Relaxed structures from a DFT study of an O vacancy near the interface of HfSiO4 on Si(001)

They can include metastable forms and reference structures, such as a clean host or a free molecule. Learned potentials proposed many of the starting structures, and made any amorphous part.

A periodic cell (H4Hf19O87Si123), relaxed in r2SCAN:
233
Lattice="10.8885 0 0 0 10.8885 0 -1.2979 0.0441 32.6726" pbc="T T T"
O 9.256 1.433 0.137
O 1.213 3.931 0.064
O 3.602 6.818 0.057
Si 0.268 5.226 0.436
Si 4.833 5.769 0.415
Si 5.634 10.25 0.442
Si 8.12 2.511 0.623
Si 7.441 8.654 0.615
Si 10.359 0.35 0.685
Si 2.292 2.878 0.737
Si 2.559 7.927 0.709
Si 9.344 4.189 1.723
Si 6.493 1.246 1.753
Si 6.459 6.871 1.778
Si 3.851 9.528 1.846
Si 3.855 4.15 1.89
Si 9.198 9.571 1.875
Si 1.054 1.412 2.039
Si 1.114 6.729 2.046
Si 5.202 2.688 3.142
Si 7.898 5.492 3.078
Si 10.569 8.173 3.213
Si 2.477 10.884 3.225
Si 7.865 0.03 3.269
Si 10.592 2.849 3.281
Si 5.135 8.149 3.27
Si 2.515 5.428 3.372
Si 6.574 4.088 4.49
Si 3.817 1.386 4.569
Si 9.235 1.427 4.594
Si 9.2 6.819 4.558
Si 1.09 9.524 4.564
Si 6.51 9.534 4.611
Si 1.091 4.104 4.678
Si 3.831 6.826 4.688
Si 10.622 0.033 5.911
Si 7.887 2.77 5.948
Si 5.226 5.429 5.936
Si 5.155 0.024 5.953
Si 2.454 2.711 5.976
Si 10.585 5.49 5.954
Si 2.433 8.196 5.981
Si 7.873 8.17 5.958
Si 1.084 1.356 7.332
Si 6.527 1.393 7.296
Si 3.832 4.094 7.296
Si 9.248 4.115 7.329
Si 1.062 6.836 7.317
Si 6.539 6.8 7.341
Si 3.798 9.56 7.338
Si 9.26 9.553 7.276
Si 7.891 0.016 8.637
Si 2.451 5.465 8.636
Si 2.44 0.016 8.714
Si -0.277 2.739 8.681
Si 5.181 2.747 8.666
Si 7.9 5.457 8.716
Si -0.285 8.203 8.664
Si 5.161 8.177 8.687
Si 3.833 1.399 10.031
Si 9.223 1.369 10.024
Si 1.113 4.111 10.019
Si 3.779 6.815 10.04
Si 9.261 6.85 10.045
Si 6.55 9.547 10.031
Si 6.518 4.092 10.065
Si 1.071 9.525 10.057
Si 5.192 0.033 11.383
Si 7.856 2.698 11.418
Si 2.501 2.779 11.384
Si -0.245 5.486 11.369
Si 5.147 5.47 11.407
Si 2.428 8.164 11.431
Si 7.893 8.188 11.422
Si -0.311 10.892 11.377
Si 1.112 1.376 12.63
Si 9.254 4.114 12.661
Si 3.838 9.555 12.721
Si 6.494 1.352 12.847
Si 3.836 4.12 12.829
Si 1.076 6.802 12.826
Si 6.5 6.83 12.768
Si 9.238 9.555 12.803
Si -0.222 2.753 13.927
Si 2.448 0.039 14.008
Si 7.86 5.398 14.044
Si 5.173 8.245 14.148
Si 5.158 2.743 14.243
Si 2.475 5.474 14.209
Si -0.314 8.171 14.168
Si 7.854 10.861 14.213
Si 9.324 1.447 15.293
Si 1.061 4.031 15.421
Si 9.093 6.819 15.436
Si 1.159 9.563 15.407
Si 3.672 1.378 15.513
Si 6.609 4.072 15.579
Si 3.86 6.873 15.56
Si 6.527 9.496 15.695
Si -0.126 0.192 16.608
Si -0.494 5.295 16.584
Si 5.629 5.872 16.72
Si 8.365 2.961 16.797
Si 2.741 8.53 16.837
Si 4.901 10.792 16.838
Si 2.015 2.441 16.897
Si 7.327 7.541 16.893
O 9.367 4.196 17.255
O 0.9 1.27 17.38
O 3.855 9.641 17.541
H 9.979 10.332 17.622
O 0.333 6.173 17.672
O 5.352 0.829 18.125
O 8.209 2.03 18.099
H 5.257 5.516 18.111
O 2.07 8.218 18.3
O 2.375 2.974 18.383
O 7.634 7.53 18.507
Hf 0.586 7.149 19.314
O 3.146 0.639 19.635
Si 4.779 0.995 19.623
O -0.306 0.433 19.839
O 9.92 8.55 19.767
Hf 3.193 9.415 19.919
Hf 8.838 1.705 19.955
Hf 1.507 2.083 19.988
O 9.81 5.871 20.006
O -0.122 3.247 20.148
O 4.149 7.727 20.11
O 7.505 0.374 20.307
O 5.084 2.429 20.279
O 4.343 5.031 20.289
O 1.95 6.224 20.315
O 8.317 3.619 20.445
Hf 8.247 7.28 20.369
O 1.276 9.197 20.383
Si -0.228 9.826 20.515
O 5.196 10.528 20.481
Si 9.705 4.374 20.722
Si 3.513 6.358 20.748
Si 4.228 3.604 21.044
O 2.687 3.159 21.108
O 7.594 8.974 21.276
Si 6.617 10.352 21.451
O 7.053 6.197 21.656
O 1.358 0.936 21.908
O 9.332 1.635 22.1
O 3.184 9.801 22.09
O -0.652 9.88 22.068
O 9.948 4.718 22.296
O 3.599 6.567 22.328
O 9.297 7.347 22.351
O 4.873 3.87 22.55
O 5.736 9.235 22.612
O 6.897 0.573 22.659
Si 2.631 0.309 22.763
O 3.706 1.447 23.055
Si 8.02 1.663 23.115
Si 9.667 6.023 23.229
Hf 7.343 7.987 23.2
Hf -0.209 0.359 23.324
Hf 6.577 5.019 23.32
Hf 4.129 8.182 23.337
O 7.393 3.13 23.35
O 5.734 6.949 23.895
O 2.077 7.97 24.03
O 8.253 5.901 24.065
O 1.807 10.876 24.135
O 0.056 6.154 24.183
O 8.891 0.976 24.349
Hf 4.466 2.797 24.288
O 7.806 9.132 24.666
Si 1.374 6.76 24.882
O 5.594 1.408 25.014
O -0.263 9.964 24.955
O 5.606 4.383 25.172
O 2.486 5.609 25.164
O 3.962 9.195 25.168
Hf 1.726 9.38 25.74
Hf 8.847 10.297 25.799
Si 2.638 4.249 26.095
O 0.995 7.608 26.215
Si 5.898 1.129 26.561
Si 4.526 9.282 26.689
O 7.428 0.681 26.88
O -1.062 1.15 26.936
O 1.143 4.201 26.852
O 5.032 10.764 27.033
O 5.671 8.204 27.076
Hf 5.719 4.445 27.237
O 1.165 10.57 27.235
O 5.654 2.51 27.324
O 3.608 4.584 27.44
O 8.972 9.15 27.404
O 3.165 9.102 27.53
O 7.64 4.75 27.727
Si 0.195 0.752 27.819
O 1.137 1.987 28.366
O 5.176 6.165 28.628
Si 5.798 7.668 28.628
Hf 8.395 1.099 28.653
Hf 0.634 4.093 28.686
O 9.592 3.22 28.824
Si 8.467 8.886 28.907
O 3.55 0.835 29.044
Si 8.68 4.613 28.959
O -0.89 5.624 29.013
O 7.379 7.675 29.015
O -0.611 0.312 29.19
O 7.826 10.27 29.443
Si 2.315 1.683 29.55
O 5.295 3.838 29.534
O 1.639 5.711 29.595
O 4.905 8.579 29.598
Hf 3.678 5.036 29.673
Hf 3.338 9.777 29.672
O 7.202 2.086 29.789
O -1.09 8.509 29.821
O 2.417 3.296 29.854
O 1.609 8.754 29.915
O 7.774 4.56 30.315
Si 6.587 3.422 30.424
Hf 0.198 7.007 30.364
O 1.587 0.643 30.575
Hf 0.186 10.089 30.733
O 3.973 5.376 31.57
O 3.845 10.263 31.567
O -0.918 6.088 31.698
H 6.569 8.298 31.918
O 6.143 3.217 31.956
O 0.408 8.425 32.05
O -1.034 10.792 32.044
H 1.693 2.216 32.315

A periodic cell (H4Hf19O87Si123, charge +1, net moment 1 μB), relaxed in r2SCAN:
233
Lattice="10.8885 0 0 0 10.8885 0 -1.2979 0.0441 32.6726" pbc="T T T"
O 9.28 1.376 0.095
O 1.201 4.013 0.058
O 3.669 6.791 0.151
Si 5.684 10.239 0.426
Si 4.886 5.74 0.481
Si 8.111 2.404 0.628
Si 0.137 5.174 0.581
Si 7.471 8.622 0.626
Si 10.394 0.3 0.661
Si 2.273 2.937 0.743
Si 2.571 7.881 0.691
Si 6.508 1.184 1.806
Si 9.287 4.085 1.796
Si 6.503 6.85 1.812
Si 3.852 9.523 1.795
Si 3.869 4.134 1.926
Si 9.221 9.552 1.89
Si 1.059 1.411 2.014
Si 1.113 6.715 2.066
Si 7.903 5.458 3.128
Si 5.213 2.658 3.163
Si 10.584 8.161 3.238
Si 2.492 10.88 3.199
Si 10.595 2.789 3.316
Si 5.137 8.142 3.254
Si 7.889 10.874 3.307
Si 2.528 5.423 3.392
Si 6.574 4.061 4.522
Si 3.828 1.356 4.578
Si 9.248 1.385 4.634
Si 9.225 6.792 4.581
Si 1.114 9.52 4.566
Si 6.515 9.499 4.625
Si 1.101 4.08 4.683
Si 3.848 6.822 4.695
Si 10.646 10.894 5.938
Si 2.467 2.688 5.981
Si 7.902 2.746 5.97
Si 5.234 5.416 5.951
Si 10.608 5.465 5.973
Si 7.883 8.139 5.971
Si 2.452 8.187 5.989
Si 5.17 10.888 5.965
Si 1.104 1.339 7.348
Si 6.542 1.368 7.309
Si 3.843 4.074 7.304
Si 9.269 4.092 7.346
Si 1.087 6.817 7.327
Si 9.274 9.525 7.288
Si 6.556 6.775 7.359
Si 3.818 9.539 7.354
Si 7.911 10.883 8.649
Si -0.255 2.72 8.698
Si 5.198 2.728 8.67
Si 2.473 5.444 8.652
Si 7.922 5.437 8.729
Si -0.264 8.181 8.672
Si 5.183 8.157 8.702
Si 2.463 10.887 8.725
Si 9.244 1.349 10.035
Si 3.857 1.38 10.039
Si 1.137 4.09 10.039
Si 6.574 9.527 10.046
Si 6.539 4.069 10.068
Si 3.805 6.792 10.054
Si 9.288 6.83 10.054
Si 1.09 9.509 10.062
Si 5.214 0.018 11.392
Si 2.527 2.749 11.399
Si 7.88 2.686 11.423
Si 5.179 5.446 11.416
Si -0.217 5.475 11.383
Si 2.447 8.146 11.431
Si 7.929 8.172 11.431
Si -0.288 10.874 11.387
Si 1.135 1.347 12.65
Si 9.28 4.102 12.666
Si 3.852 9.536 12.72
Si 6.522 1.339 12.848
Si 3.866 4.096 12.833
Si 1.103 6.797 12.839
Si 6.542 6.807 12.768
Si 9.275 9.536 12.819
Si -0.189 2.752 13.928
Si 2.455 10.879 14.034
Si 7.91 5.396 14.062
Si 5.201 8.221 14.12
Si 5.187 2.721 14.249
Si 2.509 5.46 14.202
Si -0.274 8.163 14.205
Si 7.89 10.857 14.207
Si 9.369 1.438 15.288
Si 1.085 4.046 15.422
Si 3.683 1.351 15.502
Si 3.914 6.842 15.541
Si 9.148 6.81 15.481
Si 1.195 9.522 15.498
Si 6.643 4.065 15.569
Si 6.548 9.475 15.647
Si -0.091 0.205 16.64
Si -0.436 5.3 16.656
Si 5.684 5.865 16.715
Si 8.401 2.972 16.76
Si 4.916 10.74 16.783
Si 2.045 2.455 16.869
Si 7.352 7.563 16.874
Si 2.807 8.431 16.891
O 9.414 4.18 17.282
O 0.92 1.307 17.419
O 3.898 9.594 17.582
H 9.987 10.373 17.653
O 0.384 6.14 17.798
O 5.407 0.786 18.042
O 8.195 2.03 18.053
H 5.309 5.537 18.113
O 2.408 3.036 18.341
O 2.309 8.004 18.415
O 7.61 7.64 18.505
Hf 0.637 7.164 19.418
Si 4.78 1.036 19.496
O 3.152 0.673 19.558
O -0.309 0.51 19.816
O 9.959 8.585 19.77
Hf 8.844 1.787 19.886
Hf 1.509 2.15 19.917
Hf 3.238 9.461 19.872
O 5.09 2.519 20.013
O 9.777 5.95 20.041
O -0.12 3.336 20.138
O 4.245 5.145 20.176
O 1.305 9.313 20.216
O 7.491 0.513 20.342
O 8.295 3.671 20.397
Hf 8.218 7.402 20.355
O 5.204 10.607 20.424
Si -0.2 9.901 20.462
Si 9.672 4.434 20.709
O 1.9 6.354 20.692
O 4.069 7.851 20.689
Si 4.264 3.658 20.844
O 2.738 3.203 21.016
Si 3.499 6.335 20.985
O 7.645 9.142 21.287
Si 6.595 10.466 21.429
O 6.854 6.455 21.589
O 1.433 1.076 21.877
O 9.427 1.693 22.038
O -0.523 9.928 22.04
O 3.162 9.915 22.027
O 5.108 3.854 22.239
O 9.811 4.746 22.303
O 9.211 7.41 22.329
O 6.84 0.816 22.647
O 3.965 6.261 22.556
O 5.756 9.421 22.592
Si 2.731 0.459 22.696
O 3.96 1.454 22.843
Si 8.187 1.728 23.074
Hf 6.081 5.448 23.212
Si 9.473 6.053 23.204
Hf 7.372 8.171 23.209
Hf 4.08 8.306 23.166
Hf -0.09 0.428 23.285
O 7.404 3.078 23.449
Hf 5.486 2.37 23.738
O 2.079 7.954 23.801
O 8 6.001 23.944
O 5.698 7.259 24.003
O 1.928 0.143 24.089
O -0.118 6.254 24.133
O 9.007 1.033 24.302
O 7.849 9.332 24.631
Si 1.242 6.884 24.715
O -0.181 10.074 24.905
O 5.509 4.169 24.987
O 5.601 1.023 25.114
O 3.988 9.234 25.053
O 2.247 5.676 25.218
Hf 1.793 9.512 25.681
Hf 8.945 10.399 25.822
O 0.916 7.781 26.022
Si 4.517 9.14 26.608
Si 5.861 0.944 26.682
Si 2.275 5.413 26.83
O 5.571 7.957 26.936
O 7.444 0.681 26.961
O -1.066 1.192 26.961
Hf 5.57 4.271 27.086
O 1.261 10.767 27.098
O 0.897 4.63 27.233
O 5.124 10.516 27.238
O 5.474 2.367 27.295
O 9.009 9.163 27.348
O 3.517 4.497 27.368
O 3.104 9.048 27.366
O 7.488 4.527 27.688
Si 0.225 0.807 27.808
O 1.075 2.074 28.419
Si 5.805 7.508 28.516
O 5.192 5.999 28.597
Hf 8.395 1.053 28.733
O 7.405 7.601 28.84
Si 8.484 8.832 28.839
O 3.478 0.934 29.043
O 9.424 3.096 28.968
Hf 0.444 4.067 28.997
Si 8.449 4.462 28.991
O -0.55 0.224 29.14
O 9.727 5.504 29.173
O 7.845 10.184 29.446
O 4.947 8.456 29.475
Si 2.255 1.748 29.623
O 5.051 3.674 29.594
Hf 3.556 9.863 29.622
O 7.014 1.951 29.741
Hf 3.629 5.034 29.762
O -1.074 8.453 29.759
O 2.334 3.359 29.943
O 1.389 5.678 29.913
O 1.823 9.06 29.889
O 7.508 4.439 30.308
Si 6.374 3.256 30.431
Hf -0.17 6.845 30.555
O 1.489 0.83 30.702
Hf 0.296 10.085 30.701
O 4.018 10.353 31.51
O 4.015 5.374 31.614
O 9.535 6.078 31.872
H 6.599 8.261 31.929
O 6.031 3.041 31.985
O 0.457 8.277 31.952
O -0.991 10.676 32.051
H 1.69 2.311 32.321

A periodic cell (H4Hf19O87Si123, charge +2), relaxed in r2SCAN:
233
Lattice="10.8885 0 0 0 10.8885 0 -1.2979 0.0441 32.6726" pbc="T T T"
O 9.26 1.385 0.045
O 1.206 4.041 0.048
O 3.652 6.783 0.13
Si 4.867 5.74 0.508
Si 5.687 10.284 0.501
Si 10.379 0.322 0.64
Si 8.087 2.418 0.565
Si 0.125 5.184 0.581
Si 7.453 8.643 0.645
Si 2.268 2.955 0.741
Si 2.573 7.886 0.693
Si 6.516 1.228 1.825
Si 9.26 4.092 1.766
Si 6.488 6.863 1.82
Si 3.836 9.533 1.81
Si 3.851 4.142 1.947
Si 9.216 9.575 1.887
Si 1.042 1.427 2.001
Si 1.097 6.732 2.061
Si 7.89 5.464 3.125
Si 2.468 0.005 3.201
Si 5.202 2.676 3.183
Si 10.572 8.18 3.238
Si 7.891 0.009 3.314
Si 10.572 2.802 3.302
Si 5.122 8.151 3.267
Si 2.508 5.44 3.399
Si 6.565 4.078 4.535
Si 3.811 1.364 4.583
Si 9.243 1.401 4.644
Si 9.213 6.802 4.577
Si 1.099 9.532 4.575
Si 6.506 9.516 4.625
Si 1.078 4.09 4.679
Si 3.832 6.833 4.706
Si 10.634 0.017 5.948
Si 5.156 0.008 5.969
Si 2.449 2.7 5.982
Si 7.891 2.758 5.98
Si 5.22 5.428 5.962
Si 10.592 5.475 5.976
Si 7.871 8.149 5.971
Si 2.437 8.199 5.999
Si 6.528 1.376 7.316
Si 3.827 4.081 7.309
Si 1.072 6.825 7.334
Si 9.261 9.532 7.294
Si 1.093 1.349 7.357
Si 9.256 4.104 7.355
Si 6.544 6.788 7.365
Si 3.807 9.549 7.363
Si -0.268 2.729 8.707
Si 5.182 2.735 8.678
Si 7.908 5.447 8.737
Si 2.458 5.45 8.66
Si -0.279 8.188 8.68
Si 5.17 8.165 8.712
Si 2.451 10.895 8.735
Si 7.896 10.889 8.656
Si 9.23 1.355 10.043
Si 1.124 4.095 10.05
Si 3.844 1.386 10.05
Si 6.526 4.075 10.075
Si 3.792 6.797 10.062
Si 9.275 6.836 10.065
Si 1.077 9.514 10.07
Si 6.561 9.534 10.057
Si 5.201 0.023 11.405
Si 7.866 2.69 11.433
Si 2.513 2.752 11.413
Si 5.165 5.448 11.425
Si -0.231 5.478 11.395
Si 2.433 8.151 11.44
Si 7.916 8.177 11.443
Si -0.301 10.879 11.396
Si 1.12 1.347 12.666
Si 9.269 4.102 12.68
Si 3.837 9.54 12.732
Si 3.854 4.096 12.845
Si 1.091 6.799 12.85
Si 6.53 6.807 12.777
Si 9.263 9.541 12.831
Si 6.509 1.343 12.861
Si -0.204 2.749 13.948
Si 7.896 5.394 14.074
Si 5.188 8.222 14.126
Si 2.44 10.879 14.052
Si 2.494 5.458 14.212
Si -0.286 8.166 14.215
Si 7.878 10.861 14.222
Si 5.173 2.722 14.265
Si 9.356 1.436 15.316
Si 1.076 4.042 15.44
Si 3.666 1.352 15.521
Si 3.906 6.836 15.545
Si 9.136 6.811 15.486
Si 1.18 9.519 15.52
Si 6.633 4.06 15.587
Si 6.534 9.472 15.656
Si -0.102 0.202 16.666
Si -0.45 5.298 16.658
Si 5.672 5.863 16.728
Si 8.392 2.976 16.787
Si 4.903 10.735 16.791
Si 2.03 2.453 16.898
Si 7.339 7.559 16.876
Si 2.8 8.416 16.898
O 9.402 4.189 17.303
O 0.909 1.302 17.455
O 3.885 9.588 17.609
H 9.978 10.374 17.685
O 0.371 6.133 17.811
O 5.398 0.779 18.054
O 8.207 2.056 18.105
H 5.295 5.544 18.129
O 2.39 3.023 18.384
O 2.326 7.973 18.436
O 7.602 7.628 18.514
Hf 0.637 7.143 19.422
Si 4.78 1.021 19.508
O 3.15 0.654 19.59
O 9.964 8.563 19.77
O -0.288 0.497 19.858
Hf 8.862 1.785 19.923
Hf 1.513 2.122 19.946
Hf 3.242 9.442 19.85
O 5.093 2.497 20.039
O 9.777 5.929 20.075
O -0.113 3.316 20.186
O 4.232 5.121 20.211
O 1.317 9.297 20.225
O 7.504 0.499 20.336
Hf 8.215 7.382 20.348
O 5.21 10.587 20.432
O 8.311 3.652 20.501
Si -0.191 9.874 20.465
O 1.881 6.331 20.73
O 4.045 7.84 20.738
Si 9.694 4.421 20.764
Si 4.266 3.629 20.873
Si 3.479 6.312 21.005
O 2.747 3.156 21.063
O 7.653 9.126 21.289
Si 6.613 10.454 21.414
O 6.831 6.46 21.605
O 1.42 1.042 21.989
O -0.51 9.852 22.047
O 9.451 1.617 22.091
O 3.167 9.907 22.061
O 5.129 3.826 22.26
O 9.191 7.394 22.339
O 9.879 4.755 22.357
O 3.943 6.248 22.581
O 5.758 9.391 22.58
O 6.855 0.758 22.653
Si 2.737 0.428 22.773
O 3.94 1.441 22.963
Si 8.201 1.637 23.117
Hf 4.113 8.309 23.124
Hf 6.048 5.453 23.219
Si 9.441 6.049 23.225
Hf 7.364 8.153 23.204
Hf -0.081 0.305 23.327
O 7.439 2.983 23.545
Hf 5.497 2.38 23.803
O 2.033 7.911 23.847
O 7.972 5.97 23.951
O 5.684 7.259 24.016
O -0.207 6.363 24.222
O 1.935 10.903 24.166
O 9.03 0.897 24.326
Si 1.335 6.625 24.525
O 7.806 9.264 24.68
O 2.164 5.226 24.798
O 5.485 4.191 25.006
O 3.979 9.207 25.043
O -0.174 9.82 24.95
O 5.655 0.969 25.111
Hf 1.831 9.372 25.671
Hf 8.942 10.3 25.846
O 1.517 7.042 26.172
Si 2.098 5.424 26.441
Si 4.515 9.138 26.612
Si 5.841 0.954 26.689
O -1.059 1.117 26.927
O 7.418 0.653 26.995
O 5.596 7.989 26.978
O 1.264 10.687 27.034
Hf 5.509 4.337 27.123
O 0.865 4.623 27.098
O 5.4 2.412 27.212
O 5.044 10.547 27.238
O 3.43 5.031 27.257
O 3.078 8.966 27.312
O 9.029 9.089 27.384
O 7.43 4.577 27.659
Si 0.25 0.752 27.764
O 1.079 2.061 28.334
Si 5.814 7.569 28.574
Hf 8.415 1.055 28.72
O 5.175 6.08 28.709
O 9.415 3.117 28.875
Hf 0.442 4.094 28.884
Si 8.432 4.481 28.943
O 7.41 7.612 28.908
Si 8.502 8.827 28.887
O 3.496 1.003 29.036
O -0.513 0.199 29.11
O 9.727 5.509 29.13
O 5.016 3.724 29.482
O 4.983 8.573 29.494
O 7.883 10.197 29.466
Si 2.238 1.789 29.578
O 6.973 1.975 29.627
Hf 3.613 9.975 29.725
O 2.302 3.412 29.841
Hf 3.592 5.117 29.783
O 1.406 5.732 29.785
O -1.046 8.453 29.785
O 1.891 9.134 29.909
Si 6.333 3.266 30.349
O 7.491 4.432 30.257
Hf -0.164 6.843 30.572
O 1.486 0.887 30.672
Hf 0.321 10.107 30.711
O 3.986 5.351 31.628
O 4.038 10.462 31.576
O 5.995 3.016 31.898
O 9.522 6.075 31.853
O 0.475 8.281 31.933
H 6.557 8.302 31.934
O -0.985 10.702 32.032
H 1.695 2.349 32.311

A periodic cell (H4Hf19O87Si123, charge +1, net moment 1 μB), relaxed in r2SCAN:
233
Lattice="10.8885 0 0 0 10.8885 0 -1.2979 0.0441 32.6726" pbc="T T T"
O 9.252 1.434 0.14
O 1.207 3.93 0.066
O 3.603 6.82 0.066
Si 0.265 5.229 0.429
Si 4.832 5.769 0.412
Si 5.631 10.25 0.438
Si 8.116 2.514 0.62
Si 7.439 8.654 0.608
Si 10.357 0.351 0.682
Si 2.288 2.877 0.731
Si 2.556 7.929 0.705
Si 6.489 1.246 1.748
Si 9.341 4.19 1.719
Si 6.458 6.873 1.773
Si 3.848 9.529 1.844
Si 3.852 4.149 1.885
Si 9.194 9.572 1.87
Si 1.05 1.414 2.038
Si 1.111 6.729 2.042
Si 5.198 2.687 3.137
Si 7.895 5.493 3.074
Si 10.565 8.174 3.208
Si 2.474 10.884 3.222
Si 7.86 0.03 3.265
Si 10.587 2.852 3.279
Si 5.132 8.149 3.266
Si 2.511 5.427 3.367
Si 6.57 4.088 4.481
Si 3.814 1.387 4.563
Si 9.23 1.427 4.586
Si 9.197 6.819 4.551
Si 1.085 9.524 4.557
Si 6.506 9.534 4.604
Si 1.088 4.104 4.673
Si 3.828 6.826 4.679
Si 10.617 0.033 5.909
Si 7.881 2.771 5.945
Si 5.223 5.428 5.933
Si 5.151 0.024 5.951
Si 2.451 2.71 5.974
Si 10.58 5.491 5.953
Si 2.429 8.195 5.976
Si 7.869 8.17 5.955
Si 1.079 1.356 7.324
Si 6.523 1.393 7.29
Si 3.828 4.094 7.289
Si 9.243 4.115 7.322
Si 1.058 6.837 7.31
Si 6.535 6.8 7.333
Si 3.793 9.559 7.329
Si 9.255 9.553 7.27
Si 7.886 0.015 8.638
Si 2.448 5.465 8.637
Si 2.435 0.015 8.713
Si -0.282 2.738 8.681
Si 5.175 2.746 8.668
Si 7.894 5.457 8.717
Si -0.29 8.204 8.665
Si 5.156 8.177 8.687
Si 3.827 1.396 10.025
Si 9.219 1.368 10.019
Si 1.109 4.11 10.012
Si 3.776 6.816 10.036
Si 9.255 6.85 10.039
Si 6.543 9.547 10.024
Si 6.513 4.091 10.06
Si 1.069 9.524 10.052
Si 5.184 0.032 11.388
Si 7.853 2.697 11.422
Si 2.495 2.779 11.39
Si -0.249 5.485 11.371
Si 5.143 5.469 11.413
Si 2.425 8.164 11.436
Si 7.887 8.187 11.425
Si -0.316 10.89 11.382
Si 1.107 1.373 12.628
Si 9.249 4.115 12.657
Si 3.833 9.553 12.723
Si 6.487 1.352 12.843
Si 3.832 4.12 12.828
Si 1.073 6.799 12.822
Si 6.492 6.833 12.767
Si 9.231 9.552 12.799
Si -0.229 2.754 13.94
Si 2.441 0.04 14.023
Si 7.857 5.397 14.054
Si 5.155 2.743 14.25
Si 2.472 5.476 14.218
Si -0.318 8.166 14.171
Si 5.167 8.243 14.162
Si 7.845 10.858 14.214
Si 9.313 1.44 15.288
Si 1.063 4.03 15.42
Si 9.088 6.822 15.435
Si 1.149 9.555 15.406
Si 3.67 1.384 15.513
Si 6.605 4.072 15.582
Si 3.852 6.872 15.57
Si 6.526 9.495 15.695
Si -0.143 0.18 16.606
Si -0.492 5.298 16.599
Si 5.621 5.866 16.732
Si 8.364 2.953 16.811
Si 4.898 10.796 16.848
Si 2.004 2.435 16.913
Si 7.325 7.537 16.909
Si 2.731 8.536 16.855
O 9.37 4.192 17.247
O 0.89 1.259 17.347
O 3.851 9.645 17.522
H 9.966 10.327 17.626
O 0.331 6.183 17.673
O 5.35 0.826 18.132
O 8.216 2.02 18.103
H 5.248 5.502 18.121
O 2.053 8.234 18.308
O 2.358 2.961 18.394
O 7.634 7.531 18.513
Hf 0.584 7.154 19.333
O 3.143 0.639 19.642
Si 4.777 0.996 19.634
O -0.301 0.431 19.847
O 9.918 8.554 19.775
Hf 8.841 1.699 19.975
Hf 1.51 2.09 20.034
O 9.812 5.871 20.01
Hf 3.191 9.424 19.976
O 4.149 7.731 20.09
O -0.118 3.25 20.162
O 7.502 0.373 20.315
O 5.082 2.433 20.281
O 4.351 5.035 20.288
O 1.958 6.225 20.311
O 8.319 3.618 20.442
Hf 8.245 7.28 20.389
O 1.27 9.183 20.41
Si -0.231 9.825 20.531
O 5.193 10.532 20.495
Si 9.703 4.376 20.73
Si 3.522 6.364 20.744
O 2.695 3.174 21.126
Si 4.24 3.613 21.054
O 7.594 8.976 21.287
Si 6.617 10.353 21.466
O 7.055 6.199 21.663
O 1.363 0.937 21.921
O 9.331 1.636 22.105
O 3.184 9.805 22.108
O -0.657 9.886 22.082
O 9.942 4.72 22.304
O 3.608 6.583 22.32
O 9.3 7.349 22.352
O 4.883 3.877 22.558
O 5.734 9.235 22.621
O 6.898 0.577 22.669
Si 2.635 0.316 22.785
O 3.71 1.454 23.059
Si 8.022 1.665 23.126
Si 9.671 6.027 23.236
Hf 7.348 7.99 23.215
Hf -0.208 0.358 23.345
Hf 6.583 5.017 23.338
O 7.401 3.134 23.36
Hf 4.139 8.177 23.362
O 5.738 6.951 23.91
O 2.086 7.972 24.041
O 8.257 5.914 24.073
O 0.062 6.16 24.183
O 1.808 10.884 24.152
Hf 4.466 2.803 24.3
O 8.896 0.979 24.357
O 7.802 9.143 24.672
Si 1.379 6.761 24.889
O 5.584 1.407 25.025
O -0.263 9.962 24.965
O 5.608 4.385 25.177
O 2.49 5.607 25.165
O 3.965 9.208 25.179
Hf 1.729 9.379 25.756
Hf 8.846 10.3 25.813
Si 2.635 4.25 26.1
O 0.999 7.605 26.224
Si 5.896 1.132 26.571
Si 4.53 9.287 26.7
O 7.429 0.689 26.884
O -1.062 1.15 26.939
O 1.138 4.204 26.851
O 5.67 8.204 27.083
O 5.04 10.765 27.053
Hf 5.718 4.45 27.247
O 5.653 2.516 27.331
O 1.16 10.563 27.252
O 3.604 4.585 27.446
O 8.966 9.148 27.41
O 3.165 9.105 27.536
O 7.637 4.757 27.732
Si 0.192 0.754 27.825
O 1.137 1.99 28.366
O 5.172 6.168 28.635
Si 5.794 7.67 28.637
Hf 8.392 1.107 28.659
Hf 0.631 4.095 28.686
O 9.588 3.224 28.827
Si 8.46 8.891 28.914
O 3.55 0.838 29.046
Si 8.678 4.618 28.962
O -0.892 5.629 29.015
O 7.374 7.68 29.028
O -0.616 0.321 29.197
O 7.822 10.277 29.447
Si 2.314 1.686 29.549
O 5.292 3.842 29.536
O 1.635 5.714 29.595
O 4.899 8.583 29.604
Hf 3.673 5.038 29.672
Hf 3.331 9.78 29.668
O 7.198 2.09 29.798
O -1.094 8.515 29.825
O 2.413 3.298 29.857
O 1.602 8.753 29.915
O 7.772 4.564 30.32
Si 6.583 3.428 30.426
Hf 0.193 7.01 30.355
O 1.587 0.642 30.573
Hf 0.184 10.091 30.729
O 3.972 5.376 31.572
O 3.838 10.267 31.569
O -0.922 6.093 31.697
H 6.571 8.296 31.913
O 6.138 3.224 31.96
O -1.032 10.793 32.049
O 0.406 8.427 32.051
H 1.688 2.21 32.313
